DFT results

Formula; System; Functional; Remark; Stable charge state across the a-InGaZnO4 band gap [e]
O vacancy with added 2 H near the interface of amorphous SiO2 on amorphous InGaZnO4 (model 2); 3.2 Å into the a-InGaZnO4 from interface 1; DFT-r2SCAN; "one site in one model; shallow levels aren't counted; the passivant doesn't stay bonded at the defect; the defect moves or rebonds away from this site; its depth differs with its charge"; 4
V_O + Cl near the interface of a-Al2O3 on a-InGaZnO4; 1.2 Å into the a-Al2O3 from interface 1; DFT-HSE06; "one site in one model; shallow levels aren't counted; includes a wider rearrangement of the stack"; 1